DFT results

| crystal | symmetry | system | functional | result |
|---|---|---|---|---|
| B2 YAu | Pm-3m, cubic | - | r2SCAN meta-GGA | energy below which phonons contribute half of the electrical resistivity at 77 K 4.7 meV |
| BaPr2ZnO5 | I4/mcm, tetragonal | T = 300 K | r2SCAN meta-GGA | a-axis lattice thermal conductivity 2.9 W m-1 K-1; LTC along the b-axis 2.9 W m-1 K-1; lattice part of the thermal conductivity along c 3.1 W m-1 K-1 |
| Bi2O3 | P21/c | - | r2SCAN meta-GGA | average on-site force constant of Bi 221 N/m; average on-site force constant of O 142 N/m |
| ScHf5N6 | C2/m | - | r2SCAN meta-GGA | largest phonon frequency in the Brillouin zone 539 1/cm; average phonon frequency 329 1/cm; Debye characteristic temperature from the first moment of the phonon spectrum 631 K; width of the widest forbidden frequency range between phonon bands 197 1/cm; ZPVE 61.2 meV atom⁻¹; cV(298 K) 0.231 J g⁻¹ K⁻¹ |